Simulation summary

Crystal  Space group  System  Theory  Remark  Result
4H-SiC  P63mc  As incorporated on the Si sublattice adjacent to vanadium incorporated on the Si sublattice, in its lowest form at each charge  r²SCAN  not checked against measurements  lowest principal value of the elastic dipole (positive if it expands the crystal) (charge +1, Fermi level at the valence band top) 3.0 eV; middle principal value of the elastic dipole (positive if it expands the crystal) (charge +1, Fermi level at the valence band top) 10.2 eV; highest principal value of the elastic dipole (positive if it expands the crystal) (charge +1, Fermi level at the valence band top) 11.9 eV
alpha-Al2O3  R-3c  Se on O's site, in its lowest form at each charge  r²SCAN  not checked against measurements  lowest principal value of the elastic dipole (positive if it expands the crystal) (charge 0) 20.4 eV; middle principal value of the elastic dipole (positive if it expands the crystal) (charge 0) 28.9 eV; highest principal value of the elastic dipole (positive if it expands the crystal) (charge 0) 39.3 eV
m-HfO2  -  Mg incorporated on the Hf sublattice adjacent to Ti incorporated on the Hf sublattice, in its lowest form at each charge  DD-r²SCAN  not checked against measurements  lowest principal value of the elastic dipole (positive if it expands the crystal) (charge -2, Fermi level at the valence band top) -11.9 eV; middle principal value of the elastic dipole (positive if it expands the crystal) (charge -2, Fermi level at the valence band top) -3.5 eV; highest principal value of the elastic dipole (positive if it expands the crystal) (charge -2, Fermi level at the valence band top) 1.7 eV
wurtzite AlN  -  Ge incorporated on the Al sublattice adjacent to S incorporated on the N sublattice, in its lowest form at each charge  DD-r²SCAN  not checked against measurements  lowest principal value of the elastic dipole (positive if it expands the crystal) (charge -1, Fermi level at the valence band top) 28.4 eV; middle principal value of the elastic dipole (positive if it expands the crystal) (charge -1, Fermi level at the valence band top) 28.6 eV; highest principal value of the elastic dipole (positive if it expands the crystal) (charge -1, Fermi level at the valence band top) 33.6 eV
monoclinic ZrO2  P21/c  Sc on Zr's site next to interstitial H, in its lowest form at each charge  DD-r²SCAN  not checked against measurements  lowest principal value of the elastic dipole (positive if it expands the crystal) (charge 0) -3.3 eV; middle principal value of the elastic dipole (positive if it expands the crystal) (charge 0) -1.3 eV; highest principal value of the elastic dipole (positive if it expands the crystal) (charge 0) 2.4 eV
HfZrO4  Pc  Si incorporated on the Hf sublattice adjacent to W incorporated on the Hf sublattice, an ordered alloy, in its lowest form at each charge  HSE  the supercell may bias an open shell's anisotropy; not checked against measurements  lowest principal value of the elastic dipole (positive if it expands the crystal) (charge 0) -10.6 eV; middle principal value of the elastic dipole (positive if it expands the crystal) (charge 0) 0.0 eV; highest principal value of the elastic dipole (positive if it expands the crystal) (charge 0) 8.1 eV
α-GaN  -  O incorporated on the N sublattice adjacent to Zn incorporated on the Ga sublattice, in its lowest form at each charge  DD-r²SCAN  not checked against measurements  lowest principal value of the elastic dipole (positive if it expands the crystal) (charge 0) 1.6 eV; middle principal value of the elastic dipole (positive if it expands the crystal) (charge 0) 2.0 eV; highest principal value of the elastic dipole (positive if it expands the crystal) (charge 0) 2.4 eV